Simulation summary

1. clean W(110), (cyclopentadienyl)trimethoxohafnium adsorbed on a full inhibitor layer of acetylacetone (enol) (bound by Hacac → C5H7O2* + ½ H2; 2.7 per nm²), supercell area 1.48 nm², p_gas = 10 Pa: transition-state theory on optB88-vdW//r²SCAN+rVV10 (remark: not checked against measurements; with estimated vibrations) log₁₀ of the equilibrium fractional surface coverage of the undissociated molecule at 250 °C, reactions excluded -7.8
2. CH₂NC_ads on cobalt (0001): rev-vdW-DF2 net atoms-in-molecules (AIM) charge of the adsorbate -0.52 e, work function change upon adsorption at one adsorbate per 0.85 nm² -0.88 eV, ω_max of the adsorbate (harmonic) 3137 1/cm
3. Si4O5N2 on Si(001), Si dangling bond (backed by three Si, a centre of the Pb family) near the interface, 0.9 Å into the Si from interface 1, total charge 0, reaction: Si• + HF → Si-F + H: r²SCAN (remark: one path at one site in one model; a route with other bond changes is lower; the released atom ends up bonded, not free; only H's modes are counted; not checked against measurements) ZPE(TS) − ZPE(initial state), H isotope -0.155 eV, zero-point energy contribution to the forward reaction barrier for deuterium -0.109 eV, ΔE_ZPE,rev (H) -0.087 eV, change in reverse barrier height due to zero-point energy, D case -0.061 eV, ZPE(final state) − ZPE(initial state), H isotope -0.068 eV, zero-point energy correction to the reaction energy, with deuterium -0.048 eV
4. Si, Pt–H defect pair (Pt_Si–Hᵢ), μ_tot(q = +1) = 0 μB, μ_tot(q = 0) = 1 μB: DD-r²SCAN (remark: such values missed their lab check) ΔE_rel at q = +1, initial geometry q = 0 0.12 eV, Huang–Rhys factor for lattice relaxation after the charge-state change 0 → +1, evaluated in charge state +1 7.9, effective mode energy in charge state +1, one-dimensional +1/0 configuration coordinate 15 meV, ΔE_rel at q = 0, initial geometry q = +1 0.17 eV, Huang–Rhys factor for lattice relaxation after the charge-state change +1 → 0, evaluated in charge state 0 13, effective mode energy in charge state 0, one-dimensional +1/0 configuration coordinate 13 meV
5. low-cristobalite SiO₂(101) with 4.9 single silanol groups per square nanometre, reaction O-Hf(NEt2)3* → O-HfH(NEt2)2* + EtN=CHMe (β-hydride elimination; following O-H* + Hf(NEt2)4 → O-Hf(NEt2)3* + HNEt2; the grafted Hf is bonded to one O and one OH of the surface), lateral cell area of 1.63 nm²: r²SCAN+rVV10 zero-point energy difference between transition state and initial state -0.15 eV
6. bare Mo(110), surface Mo atom (bonded to 10 Mo, and to N and C of the adsorbate; 0.1 Å above the adsorbate-free surface's top heavy atom) beside intact adsorbed 1,2,4-triazole, coverage 0.89 per nm²: r²SCAN+rVV10 smallest bonded Mo–Mo distance 2.70 Å, maximum bond distance r_max(Mo–Mo) 3.25 Å, Mo–N bond length to the adsorbate 2.12 Å, Mo–C bond length to the adsorbate 2.42 Å
7. gas-phase dissociation ZnH(OtBu) → Zn(OtBu) + H: CCSD(T)//ωB97X-D3(BJ) (remark: not checked against measurements) D_0 3.46 eV
8. Pca2_1 Hf₀.₅Zr₀.₅O₂ (111) slab in vacuum (5 cation layers), polar c axis, alternating Hf and Zr planes, under +1.5% biaxial strain, clean surfaces: one-shot HSE06 on r²SCAN+rVV10 orbitals and geometries (remark: not checked against measurements; includes the effect of the field from its faces' net charge) surface excess energy per unit area, averaged over both sides and referenced to the equally strained crystal 1.328 J/m², formation energy from unstrained monoclinic (P21/c) bulk 469.8 meV per cation